Calculated properties

formula & symmetry & system & theory & remark & result \\
\hline
CuRh2Te4 & Fd-3m & - & DFT (PBEsol) & - & volume 23 Å³ per atom \\
Nb₃TaAs₄Se₄ & C2 & at 10 gigapascals & DFT (PBEsol) & - & density of states within about 0.4 eV of the Fermi level 0.614 states/eV per atom \\
intermetallic Ni₅Cu & P4/mmm & - & DFT (PBEsol) & - & volume 11 Å³ per atom \\
AuCrS2 & P2/c & - & DFT (LDA) & not the ground state & net moment 0.7 μB per atom \\
BiTiSrNaO₆ & F4̄3m & - & DD-r²SCANH & - & calculated smallest direct gap 3.059 eV \\
intermetallic Pt₃Au₂Ga₂ & R3̄m & - & HISS & - & lowest optical phonon at the zone centre (negative if imaginary) 65.53 cm⁻¹ \\
intermetallic RbPbBi & P6₃mc & under biaxial strain of +1% in the (112̄0) plane & DFT (PBEsol) & doubtful: the gap is so narrow that the bands may be crossed or inverted & calculated smallest direct gap 0.397 eV \\
lithium zinc titanium oxide Li₂ZnTi₃O₈ & P2₁3 & under biaxial strain of +0.8% in the (001) plane & rigid-ion Morse (force field) & doubtful: the cell isn't fully relaxed & volume 11 Å³ per atom \\
lanthanum cadmium platinum oxide La₂CdPtO₆ & R3̄ & uniaxial [11̄00] strain of +1.2% & DFT (PBEsol) & - & energy relative to the unstrained cell 0.623 meV/atom; uniaxial stress, positive in tension 1.289 GPa \\
potassium sodium niobium oxide K₃NaNb₄O₁₂ & Im3̄m & under biaxial strain of -3.6% in the (111) plane & DFT (r2SCAN) & - & lattice constant a 7.865 Å; density 4.820 g/cm³; mean distance to the nearest neighbour 2.115 Å; shortest distance from Nb to its first shell of neighbours 1.966 Å; longest distance from Nb to its first shell of neighbours 1.967 Å; strain normal to the (111) plane 3.157 % \\
intermetallic Au₇Ag₂In₂ & C2/m & uniaxial [001] strain of +0.5% & MACE-MPA-0 (machine-learned potential) & - & volume 20 Å³ per atom \\
cerium manganese nickel germanide CeMnNiGe₂ & I4̄m2 & - & DFT (r2SCAN) & - & largest spin moment on one atom 3.684 μB \\
nickeline (NiAs) & P6₃/mmc & under biaxial strain of -1.5% in the (101̄0) plane & DFT (LDA) & - & density of states within about 0.2 eV of the Fermi level 0.571 states/eV per atom; mean Fermi velocity 5.316 10⁵ m/s; energy relative to the unstrained cell 3.607 meV/atom; mean in-plane stress, positive in tension -2.937 GPa \\
intermetallic TaVW₂ & Fm3̄m & - & PET-MAD-S 1.6 (machine-learned potential) & - & energy of formation -0.1 eV per atom \\
potassium magnesium arsenide KMg₄As₃ & R3̄m & at the lattice parameters of KMg₄Sb₃ & hybrid DFT (HSE06) & - & calculated band gap 0.9 eV \\
intermetallic Pd₂CoIn & P4/mmm & - & hybrid DFT (HSE06) & - & net moment 0.5 μB per atom \\